{"compound": "amorphous SiO2 with 4.1 Si-CH3 per nm²", "system": "etch step (*O)3Si(CH3) + HF(g) + NH3(g) → (*O)3SiF + CH4(g) + NH3(g) (HF replacing CH3, with NH3 as the proton's relay), at the Si that starts bonded to O at 1.62, O at 1.64, O at 1.67 and C at 1.85 Å, whose 1.85 Å bond breaks, 1.45 nm² cell", "method": "r2SCAN+rVV10", "remark": "this method missed its lab check on barriers; a lower path may exist; may include the release of crowding strain; one patch of a glass that a learned potential made; one site of one small amorphous model", "Ea (from the adsorbed state) [eV]": 2.10, "energy of the transition state with respect to the infinitely separated reactants [eV]": 0.96, "energy barrier for the back reaction from the adsorbed product complex [eV]": 3.09}
{"compound": "otherwise H-covered Si(110)", "system": "reaction PCl3(g) → PCl2* + Cl* (dissociative adsorption) at two bonded surface atoms (bare Si and bare Si), 1.25 nm² cell", "method": "r2SCAN+rVV10", "remark": "this method missed its lab check on barriers; no saddle was found; the barrier from the intact adsorbed state is unknown", "energy barrier measured from the start of the path [eV]": 0.00}
{"compound": "β-Si3N4(0001) terminated with 6.0 NH2/nm² and 6.0 NH/nm²", "system": "etch step (*N)2(*NH)Si(NH2) + HI(g) → (*N)2(*NH)SiI + NH3(g) (HI replacing NH2), 1.50 nm² supercell", "method": "ωB97M-V//r2SCAN+rVV10", "remark": "r2SCAN+rVV10 missed its lab check on barriers; a higher saddle may lie on the way; the saddle covers only a later part of the step; the saddle may be that of another motion", "energy barrier from the start of the reaction path [eV]": 1.90, "ETS − E_separated reactants [eV]": 0.74}
{"compound": "Si0.5Ge0.5(100)-(2×1) slab with one H adsorbed on each atom of the surface dimers", "system": "reaction Ge-H* + BCl3 → Ge-Cl* + BHCl2, surface cell area 1.22 nm²", "method": "HSE06-D3(BJ)//r2SCAN+rVV10", "remark": "r2SCAN+rVV10 missed its lab check on barriers; one random arrangement of the alloy", "activation barrier relative to the adsorbed state [eV]": 0.44, "energy of the transition state with respect to the separated reactants [eV]": 0.05}